Computed values

At the r2SCAN with HSE06 band edges level, Li_Sr in tetragonal ZnSr2N2 (I4/mmm) (growth conditions giving the lowest defect formation energy) shows a formation energy with Fermi level at valence band top (charge +1) of 2.79 eV, a formation energy with Fermi level at valence band top (charge 0) of 2.72 eV and a formation energy with Fermi level at valence band top (charge -1) of 2.79 eV.
At the r2SCAN with HSE06 band edges level, Sn_In in double perovskite InBa2SbO6 (growth conditions giving the lowest defect formation energy) (remark: Its formation energy is below zero at every Fermi level, so either the crystal takes up this defect in bulk, or a competing phase that would limit it isn't listed) shows a formation energy with Fermi level at valence band top (charge +1) of -2.77 eV and a formation energy with Fermi level at valence band top (charge 0) of -0.17 eV.